r²SCAN gives HfWSi (space group Pnma) a compression modulus of 211 GPa.
PBEsol predicts that cubic NiGaSn (space group F-43m) has a compression modulus of 105 GPa.
r2SCAN+rVV10 gives monoclinic Ba8Rh2H (space group C2/m) a compression modulus of 11 GPa.
r²SCAN gives monoclinic Na3GeTaSi3O12 (space group Cc) a compression modulus of 123 GPa.
r²SCAN gives gurimite (Ba3V2O8) a compression modulus of 79 GPa.
r2SCAN+U predicts that tetragonal Mg2MnF6 (space group P4_2/mnm) has a compression modulus of 102 GPa.
r²SCAN gives trigonal PbGeTeO6 (space group P312) a compression modulus of 116 GPa.
r²SCAN gives orthorhombic LiScVO4 (space group Imma) a compression modulus of 121 GPa.
r²SCAN predicts that MnTaO4 (space group P-1) has a compression modulus of 177 GPa.
r²SCAN predicts that orthorhombic Na2UTeO7 (space group Imma) has a compression modulus of 84 GPa.
r2SCAN+D4 gives alpha-MoO3 (space group Pnma) a compression modulus of 54 GPa.
r2SCAN+rVV10 gives tetragonal Sr3P2 (space group I-42d) a compression modulus of 38 GPa.